Calculated properties

[r2SCAN, against HSE06's band edges] ordered Mg0.5Hg0.5SiAs2 (I-4), Mn_Si defect: defect's donor level, below the conduction-band bottom = 1.14 eV, defect's acceptor level, above the valence-band top = 0.63 eV, defect's deepest level, from the nearer band edge = 0.63 eV, peak of the defect's emission = 0.57 eV, defect's classical barrier to capture = 0.30 eV
[r2SCAN+rVV10, against HSE06's band edges] AgHg2InS4 (Cm), vanadium dopant on an In site: defect's donor level, below the conduction-band bottom = 0.29 eV, defect's deepest level, from the nearer band edge = 0.29 eV, peak of the defect's emission = 0.18 eV, defect's classical barrier to capture = 0.04 eV